Computed values

Ti3SiSe8 (C2/m), -1.6% biaxial strain in the (100) plane by PET-OMat-S (machine-learned potential) -> volume per atom 21 Å³ per atom
Sr2HfNbO6 (P4/mmm) by GGA-PBEsol -> volume per atom 13 Å³ per atom
GaAlN2 (P3m1) by GW (G0W0 from PBEsol) -> theoretical band gap 4.1 eV
HfTiNbN3 (P-3m1), P-3m1 order with 33% unlike pairs by PET-OMat-S (machine-learned potential) -> speed of sound (shear waves, polycrystal) 3.772 km s⁻¹, elastic Debye temperature θ_D 566.8 K
InBP2 (R3m), -2.4% biaxial strain in the (0001) plane by LDA -> density of states N(E) averaged over approximately E_F ± 0.2 eV 0.214 states/eV per atom, average v_F 4.740 10⁵ m/s, mean in-plane normal stress in the tension-positive convention -2.912 GPa
MoReS2Se2 (P3m1) by PBE+D3(BJ) -> magnetic moment 0.0 μB/atom
θ-aluminum(III) oxide (C2/m), +1.6% uniaxial strain along [010], other dimensions held by HSE06@PBE -> theoretical lowest direct band-gap energy E_dir 6.819 eV; vs lab value: unstrained Al2O3 (α, R-3c): band gap = 8.8 eV (300 K)
ScZnInO4 (R3m), +2.25% biaxial strain in the (11-20) plane by MACE-MPA-0 (machine-learned potential) -> strain energy E_s 8.092 meV per atom, mean in-plane normal stress in the tension-positive convention 4.404 GPa
SnGeO4 (I-4m2), +1.2% uniaxial strain along [001] by PET-OMAD-S (machine-learned potential) (remark: without LO-TO splitting) -> ω_max(Γ) 787 1/cm
SrCaHf2O6 (I-42m), -3.6% biaxial strain in the (001) plane, other dimensions held by r²SCAN -> CBM effective mass 0.96 mₑ
In2GaAlN4 (Pm) by MACE-MPA-0 (machine-learned potential) -> volume per atom 13 Å³ per atom
B4 magnesium monoxide, +2% biaxial strain in the (10-10) plane by GGA-PBE -> strain energy E_s 4.749 meV per atom, mean in-plane normal stress in the tension-positive convention 3.257 GPa
Ge2SnSiN4 (I-4) by PET-OMAD-S (machine-learned potential) (remark: without LO-TO splitting) -> ω_max(Γ) 765 1/cm
K5CuSb2 (R-3m), -1.2% biaxial strain in the (0001) plane by GGA-PBEsol -> strain energy E_s 1.458 meV per atom, mean in-plane normal stress in the tension-positive convention -0.573 GPa
Sr2ZnTeO6 (C2/m) by GGA-PBEsol -> volume per atom 13 Å³ per atom
zinc tin trioxide (R32), +2% biaxial strain in the (0001) plane, other dimensions held by GGA-PBEsol -> mean nearest-neighbour distance 2.060 Å, smallest first-neighbour distance of tin 2.062 Å, longest center-to-vertex distance in the Sn coordination polyhedron 2.163 Å
magnesium tin nitride (R3m), +3% uniaxial strain along [0001], other dimensions held by GGA-PBE (remark: without LO-TO splitting) -> ω_max(Γ) 627 1/cm
21R-carborundum (R3m), +1.6% biaxial strain in the (0001) plane, other dimensions held by GGA-PBEsol -> hole effective mass (harmonic mean over directions) 0.501 mₑ, strain energy E_s 9.597 meV per atom, mean in-plane normal stress in the tension-positive convention 9.049 GPa; vs lab value: unstrained SiC (4H, P63mc): hole mass = 1 m_e (density-of-states)
NaTaSO2 (P4/mmm) by HSE06@PBE -> theoretical band gap 2.6 eV
VTi2ZrN4 (P2/m) by PET-OMat-S (machine-learned potential) -> enthalpy of formation -1.5 eV per atom
Y6InGaC2 (Fm-3m), on the lattice of Y6AlGaC2 by GGA-PBEsol -> mean nearest-neighbour distance 2.611 Å, mean In-site bond distance (CN = 12) 3.410 Å
Fe3Ir6GeSi2 (P-3m1) by MACE-MPA-0 (machine-learned potential) -> enthalpy of formation -0.1 eV per atom
Y2Re4SiGeC2 (Amm2), -0.8% biaxial strain in the (001) plane by GGA-PBEsol -> longest center-to-vertex distance in the Ge coordination polyhedron 2.503 Å, out-of-plane strain normal to (001) 0.715 %
α-cobalt metal (P63/mmc), +2.4% biaxial strain in the (0001) plane by EAM (force field) -> strain energy E_s 13.40 meV per atom, mean in-plane normal stress in the tension-positive convention 7.518 GPa